| formula | symmetry | functional | calculated E_g (direct) [eV] | calculated band gap in the presence of spin-orbit coupling [eV] |
|---|---|---|---|---|
| monoclinic ClCrI2 | C2/m, monoclinic | r2SCAN+U+rVV10 | 1.17 | 0.98 |